Simulation summary

## elpasolite CrF₆K₂Na, Sn_Cr, 1-in-4 replacement
DSH results
calculated largest gap near E_F: 5.861 eV
calculated highest occupied to lowest unoccupied eigenvalue gap: 4.054 eV
net spin magnetic moment per cell: 10 Bohr magnetons
maximum local spin moment: 2.644 Bohr magnetons

## AsBiCs₂Sr₂ (P4mm, #99), Ge_Bi, 1-in-4 replacement
MS0 results
net spin magnetic moment per cell: 1 Bohr magnetons
maximum local spin moment: 0.267 Bohr magnetons

## Hf₃N₄Sr (P6₃/mmc, #194), As_N (6-fold site), 1-in-24 replacement
MS0 results
DOS within ~0.4 eV of E_F: 0.221 states/eV per atom

## YRu2Ge2 (I4/mmm)
WC results
calculated electronic band gap: 0.00 eV

## ordered W₀.₅Mo₀.₅ (Cmme, #67), (010) face, 4.5 Å thin film
DFT-PBEsol results
work function Φ: 4.55 eV

## ordered BaPt₃Sn₀.₅Ge₀.₅ (C2/m, #12), neutral Ptᵢ, 30-atom supercell, referenced to the pure elements
DFT-PBEsol results
formation enthalpy: 0.32 eV

## CuO₂Sr (Cmcm, #63), Sb_Cu, 1-in-8 replacement
DFT-HSE06 results
remark: doubtful: it includes the strain energy of another functional's geometry
energy of substitution: -0.57 eV

## ordered Mg₀.₂Cd₀.₂Zn₀.₆Te (R3m, #160)
PET-OMat-S+D3(BJ) (machine-learned potential) results
E_f: -0.45 eV per atom

## Li3Ba2NbN4 (C2/c), (001) surface, 14.3 Å film
HISS+SOC results
conduction band minimum below the vacuum level: 1.03 eV

## ordered Cd₀.₅Zn₀.₅O (Cmmm, #65), neutral V_O (next to 2 Cd and 2 Zn), 32-atom supercell
DFT-HSE06 results
calculated largest gap near E_F: 1.949 eV
calculated highest occupied to lowest unoccupied eigenvalue gap: 1.949 eV

## Mg2ScCu (I4/mmm), (100) surface, 4.5 Å film
DFT-PBEsol results
DOS within ~0.2 eV of E_F: 0.830 states/eV per atom

## La₅Mg₆Sr (C2/m, #12), neutral V_La (site 2 of 3), 24-atom supercell, referenced to the pure elements
DFT-r2SCAN results
formation enthalpy: 1.78 eV